| compound | space group | theory | remark | formation enthalpy [eV/atom] |
|---|---|---|---|---|
| HfCo5 | F-43m | LAK | doubtful: it includes the strain energy of another functional's geometry | -0.10 |
| Ba3Sb2P4 | C2/c | r2SCAN meta-GGA | - | -0.79 |
| TiMnAu6 | P4/mmm | r2SCAN meta-GGA | - | -0.18 |
| VPd | P4/mmm | SCAN | doubtful: it includes the strain energy of another functional's geometry | -0.26 |
| HfGe2SiO8 | Cmmm | MACE-MPA-0 (machine-learned potential) | - | -2.43 |
| HgZn2Te3 | Cc | DFT-LDA | doubtful: it includes the strain energy of another functional's geometry | -0.27 |
| C14H14Br2N2OZn | P-1 | r2SCAN+D3(BJ) | doubtful: the cell isn't fully relaxed | -0.23 |
| C10H10Au2Cl2N2Se2 | P-1 | r2SCAN+rVV10 | - | -0.03 |
| Co4PdCu | Cm | r2SCAN meta-GGA | doubtful: it includes the strain energy of another functional's geometry | 0.09 |
| Ag2InAsTe4 | I-4 | r2SCAN meta-GGA | - | -0.12 |
| NaLi2MoF6 | R-3 | r2SCAN+rVV10 | doubtful: it includes the strain energy of another functional's geometry | -2.95 |
| Y3Cu4Ge4 | Immm | r2SCAN meta-GGA | - | -0.70 |
| CoPt6In | P4/mmm | r2SCAN meta-GGA | not the ground state | -0.27 |
| Au2GaBSe4 | Ama2 | DFT-LDA | doubtful: it includes the strain energy of another functional's geometry | -0.04 |
| PbGeSO6 | P312 | RPA@r2SCAN | - | -1.29 |
| Al7P2As2Sb3 | R3m | DFT (PBEsol) | - | -0.27 |